Computed values

Formula	Space group	System	Theory	Remark	Result
isolated system of one neutral aluminum atom and one neutral iodine atom	-	lowest electronic state found, relative to the separate atoms	scalar-relativistic CCSD(T)	not checked against measurements	pair interaction energy at an interatomic distance of 0.7 Å 477.1 eV; pair interaction energy at an interatomic distance of 0.8 Å 293.8 eV; pair interaction energy at an interatomic distance of 0.9 Å 185.8 eV; pair interaction energy at an interatomic distance of 1 Å 122.0 eV; pair interaction energy at an interatomic distance of 1.1 Å 82.82 eV; pair interaction energy at an interatomic distance of 1.2 Å 57.29 eV
CH3CC on β-Mo2N(001) with both Mo and N atoms in the terminating layer	-	-	r2SCAN+rVV10//rev-vdW-DF2	the same calculation in rev-vdW-DF2 missed its lab check	formation energy w.r.t. CH4(g) + H2(g) 2.81 eV
In-Ga-Zn oxide (amorphous, 1:1:2 metal atomic ratio)	-	O atom (bonded to 2 In, 1 Ga and 1 Zn; 3.69 Å from the defect) at an O vacancy holding two H (charge +2; as one H on metal and a hydroxyl; the missing O was bonded to 3 In and 1 Zn; nearest metals Zn at 1.9 Å, In at 2.0 Å, In at 2.3 Å, In at 2.9 Å and Zn at 3.7 Å)	DFT (r2SCAN)	not checked against measurements; a learned potential made the glass; without the cell's charged background, about 0.2 eV higher per unit of positive charge; with the core hole its sign may differ	O 1s XPS binding energy shift (initial-state approximation) referenced to the mean of all O sites in the defect-free film 0.09 eV; initial-state ΔBE(O 1s) vs. the same atom without the defect 0.01 eV
Rh	Fm-3m, No. 225	free-standing 0.43 nm diameter [111] nanowire, 7 atoms per repeat, 300 K, current along the wire	DFT (r2SCAN)	not checked against measurements; magnetic here, unlike the bulk, perhaps spuriously; functionals differ widely on its moments	ballistic conductance G_b 2.54 G₀; area-normalized ballistic conductance 1.34 ×10¹⁵ S/m²; Sharvin conductance per unit area relative to the bulk value 0.609; σ/σ_bulk in the constant relaxation time approximation with τ = τ_bulk 0.396; percentage of ballistic conductance carried by majority-spin electrons 58 %
Pd	Fm-3m, No. 225	intrinsic stacking fault on (111), under 2% tensile biaxial strain in the plane	DFT (r2SCAN)	rough	expansion normal to the fault plane 0.04 Å
gaseous ReCl4	-	name: rhenium tetrachloride	ωB97M-V//ωB97X-D3(BJ)	-	2S+1 (ground state) 4
In-Ga-Zn oxide (amorphous, 1:1:4 metal atomic ratio)	-	Zn atom (neighbours O at 1.97, 1.97, 2.03 and 2.06 Å; nearest metal In at 3.07 Å), defect-free, quenched sample 2	DFT (r2SCAN)	not checked against measurements; a learned potential made the glass	Zn 1s XPS binding energy shift (initial-state approximation) referenced to the mean of all Zn sites in the defect-free film 0.11 eV
ZrO2 + 6.25 at.% Ge (cation basis), orthorhombic Pbca, antipolar	-	clamped to the polar phase's (111) plane at -1% biaxial strain, in its own lowest orientation, one quasi-random Zr30Ge2O64 cell	r2SCAN+rVV10	-	mean Bader charge on Ge atoms 2.50 e; mean Bader charge on Zr atoms 2.69 e; mean Bader charge on O atoms -1.34 e